Calculated properties

We ran r2SCAN on HSE06 geometries on As on N's site next to interstitial F in wurtzite GaN (P63mc) (charge 0, spin 1/2, about Cs symmetry, nucleus: Ga with 3 N at 1.90 to 1.92 Å and 1 As at 2.31 Å, 2.31 Å from the atom with the most spin) (remark: this charge is never the stable one) and found that its ⁶⁹Ga quadrupolar coupling constant CQ is 37.4 MHz and its Voronoi spin population of the atom is 0.118 electrons.

When C on O's site next to Fe on Ga's site in beta-Ga2O3 (C2/m) (charge +1, spin 2, on the Ga site with 6 O at a mean 2.00 Å and the O site with 3 Ga at a mean 1.87 Å, about Cs symmetry, nucleus: Ga with 3 O at 1.83 to 1.90 Å and 1 C at 1.99 Å, 3.32 Å from the atom with the most spin, mean of 2 alike) is calculated with DD-PBE0 on HSE06 geometries (remark: may be spin-contaminated), the ⁶⁹Ga quadrupolar coupling constant CQ is -29.4 MHz and the Voronoi spin population of the atom is -0.007 electrons.